Computed values

Within r2SCAN+rVV10 and r2SCAN, orthorhombic barium bromide [Pnma] is found to have a Fröhlich α (electrons) of 4.09, an e⁻ polaron binding energy of 75 meV, an e⁻ polaron eff. mass of 1.7 m0 and an average longitudinal optical (LO) phonon energy of 17 meV. Ba3AlHO4 [Pnma] was studied in DFT-r2SCAN, where its Fröhlich α (electrons) equals 4.69, its e⁻ polaron binding energy equals 273 meV, its e⁻ polaron eff. mass equals 6.5 m0, its Fröhlich α (holes) equals 6.87 and its average longitudinal optical (LO) phonon energy equals 54 meV. Within r2SCAN+rVV10 and r2SCAN, anti-Ruddlesden–Popper Ca4Bi2O is found to have a Fröhlich α (electrons) of 0.947, an e⁻ polaron binding energy of 24 meV, an e⁻ polaron eff. mass of 0.28 m0, a Fröhlich α (holes) of 0.980, a h⁺ polaron binding energy of 25 meV and a polaronic hole mass of 0.35 m0. Within DFT-r2SCAN, Mg3CdS4 [P-43m] is found to have a Fröhlich α (electrons) of 0.845, an e⁻ polaron binding energy of 40 meV, an e⁻ polaron eff. mass of 0.30 m0, a Fröhlich α (holes) of 2.08, a h⁺ polaron binding energy of 99 meV and a polaronic hole mass of 2.5 m0.